First-principles data

Formula & Functional & Remark & Shortest bond from adsorbate O to surface Sc [Å] \\
\hline
atomic O adsorbed on Sc/Si-terminated ScSi(010) (axes c < a < b) & rev-vdW-DF2 & the program warned about an electronic state & 1.94 \\